DFT results

HSE06 predicts that Na2HfBr6 [P-31m] has a calculated E$_g$ (monolayer) of 4.74 eV.